Computed values

Calculations on VMo₃ (Fm-3m) (on the lattice of VCr3) with LDA yield an average DOS within approximately ±0.2 eV of the Fermi level of 0.479 states/eV per atom and a ⟨v_F⟩ of 7.807 10⁵ m/s.
With PBEsol, we obtain for Mo₂Ru₂CN (Imm2) an average DOS within approximately ±0.2 eV of the Fermi level of 0.663 states/eV per atom, a direction-averaged ω_p of 3.719 eV and a direction-averaged ρλ of 11.54 10⁻¹⁶ Ω m².
With HSE06, we obtain for WC-type zirconium monotelluride (+0.75% uniaxial strain along [11-20]) an average DOS within approximately ±0.2 eV of the Fermi level of 0.096 states/eV per atom, a strain energy E_s of 0.422 meV per atom and a stress along the uniaxial loading direction (positive for tension) of 0.750 GPa.
With HSE06, we obtain for LaTiAs₂ (R-3m) an average DOS within approximately ±0.2 eV of the Fermi level of 0.479 states/eV per atom and a ⟨v_F⟩ of 4.938 10⁵ m/s.
With vdW-DF-C09, we obtain for TiZrGe (I4/mmm) an average DOS within approximately ±0.2 eV of the Fermi level of 0.663 states/eV per atom.
Calculations on SrRh2As2 (I4/mmm) (+1.2% uniaxial strain along [001]) with OFR2 yield an average DOS within approximately ±0.2 eV of the Fermi level of 0.587 states/eV per atom, a strain energy E_s of 0.181 meV per atom and a stress along the uniaxial loading direction (positive for tension) of 0.680 GPa.
Calculations on Hf₂TaNbC₄ (Pmm2) with r2SCAN yield an average DOS within approximately ±0.2 eV of the Fermi level of 0.272 states/eV per atom.
Calculations on BaCuZnGa2 (I-4m2) with LDA yield an average DOS within approximately ±0.2 eV of the Fermi level of 0.637 states/eV per atom.
With LDA, we obtain for Ba₂PdCu (R3m) an average DOS within approximately ±0.2 eV of the Fermi level of 0.898 states/eV per atom.
Calculations on Ru₂Rh₃Al₅ (P4/mmm) with WC yield an average DOS within approximately ±0.2 eV of the Fermi level of 0.328 states/eV per atom.
Calculations on WPt2Ni (I4/mmm) with HSE06 yield an average DOS within approximately ±0.2 eV of the Fermi level of 0.452 states/eV per atom and a ⟨v_F⟩ of 4.577 10⁵ m/s.
Calculations on AuPdSn (F-43m) with HSE06 yield an average DOS within approximately ±0.2 eV of the Fermi level of 0.374 states/eV per atom and a ⟨v_F⟩ of 11.76 10⁵ m/s.
With PBEsol, we obtain for AgCuAl2 (I-4m2) (on the lattice of AgCuZn2) an average DOS within approximately ±0.2 eV of the Fermi level of 0.348 states/eV per atom, a ⟨v_F⟩ of 9.008 10⁵ m/s, a direction-averaged ω_p of 7.814 eV, a Drude ħω_p (ab-plane component) of 8.123 eV, a Drude plasma frequency for light polarized along c of 7.155 eV and a direction-averaged ρλ of 8.261 10⁻¹⁶ Ω m².
With HSE06, we obtain for InGa2Si (Pmmm) (remark: doubtful: the k-mesh, or the interpolation on it, may be too coarse) an average DOS within approximately ±0.2 eV of the Fermi level of 0.386 states/eV per atom and a ⟨v_F⟩ of 9.207 10⁵ m/s.
With r2SCAN+D3(BJ), we obtain for SrAl (R-3m) an average DOS within approximately ±0.2 eV of the Fermi level of 0.513 states/eV per atom and a ⟨v_F⟩ of 3.378 10⁵ m/s.
Calculations on Pd3Zn (Pm-3m) with SCAN (remark: doubtful) yield an average DOS within approximately ±0.2 eV of the Fermi level of 0.980 states/eV per atom.